DFT results

formula, space group, case, theory, result
trigonal Nb10Si6C, No. 162, -, rMS-RPBEl, density of states N(E) averaged over approximately EF ± 0.4 eV 0.460 states/eV per atom
Mn2Fe4Ga2C, P4/mmm, "Pb substituting for Ga, 12.5% Pb", N12, density of states N(E) averaged over approximately EF ± 0.4 eV 0.844 states/eV per atom; DOS spin polarization near EF -41.05 %; total magnetization of the cell 48.71 Bohr magnetons; maximum site-projected spin moment 2.204 Bohr magnetons
Pt4S4Se3Te, Pm, "neutral S-on-Pt antisite (site 2 of 4), 24-atom cell", r2SCAN+D3(BJ), density of states N(E) averaged over approximately EF ± 0.4 eV 0.178 states/eV per atom
orthorhombic HfTi5NbN7, No. 44, -, GGA-PBEsol, density of states N(E) averaged over approximately EF ± 0.4 eV 0.410 states/eV per atom; polycrystalline shear modulus in the Voigt-Reuss-Hill approximation 187.3 GPa; E_Hill 464.5 GPa; Hill-averaged Poisson ratio 0.240
YNi3Ga2, P6/mmm, "Ca substituting for Y (6-fold site), 1 in 6", HSE, density of states N(E) averaged over approximately EF ± 0.4 eV 0.395 states/eV per atom
BaCuO2, P3121, "neutral Cu vacancy, 36-atom cell", r²SCAN, density of states N(E) averaged over approximately EF ± 0.4 eV 0.472 states/eV per atom
RuRhNiAl3, P4mm, "Cd substituting for Al (next to 6 Al, 4 Ni and 4 Ru), 1 in 12", GGA-PBEsol, density of states N(E) averaged over approximately EF ± 0.4 eV 0.365 states/eV per atom
triclinic Y2ZnSn, No. 2, "indium on the tin site, 1/8 substitution", DFT-LDA, density of states N(E) averaged over approximately EF ± 0.4 eV 0.973 states/eV per atom
Sr2Au4AgGa3, C222, -, MS-PBEl, density of states N(E) averaged over approximately EF ± 0.4 eV 0.411 states/eV per atom
tetragonal Ru2NiAl2, No. 107, "neutral nickel on the aluminum site (14-fold site), 25 atoms per supercell", r²SCAN, density of states N(E) averaged over approximately EF ± 0.4 eV 1.010 states/eV per atom
1T-hafnium ditelluride, No. 164, -, DFT-LDA, density of states N(E) averaged over approximately EF ± 0.4 eV 0.271 states/eV per atom
tetragonal La2Cu4Zn3In, No. 115, "neutral copper vacancy (site 3 of 3), 30 atoms per supercell", r²SCAN, density of states N(E) averaged over approximately EF ± 0.4 eV 0.635 states/eV per atom